wolframite-type InNbO4 by GGA-PBEsol -> ΔEf -2.31 eV atom⁻¹
ordered Mg0.25Cd0.25Zn0.5Te0.5S0.5 (space group Cm) by GGA-PBEsol -> ΔEf -0.65 eV atom⁻¹
Y-Zr-Cu compound YZrCu2 (space group Fm-3m) by HSE -> DOS near EF (about ±0.2 eV) 0.678 states/eV per atom, spin polarization near the Fermi level 24.38 %, maximum site-projected spin moment 0.683 μ_B
CaClI (space group C2/m), at 0.5 GPa by PBEsol+D3 -> lowest optical-branch frequency at the BZ center (negative for an imaginary mode) 39.63 cm-1
Nb-Ni compound Nb2Ni (space group I4/mcm), +2.4% equibiaxial strain in (100) by r²SCAN -> lowest optical-branch frequency at the BZ center (negative for an imaginary mode) 104.3 cm-1
sodium zinc arsenide (Na4ZnAs2) (space group R-3m) by DFT-LDA -> computed minimum vertical band gap 0.708 eV
Ru2IrAg (space group Pmmm) by vdW-DF3-opt2 -> ΔEf 0.37 eV atom⁻¹
iridium nickel silicide (Ir3NiSi2) (space group P-4m2) by WC -> DOS near EF (about ±0.4 eV) 0.623 states/eV per atom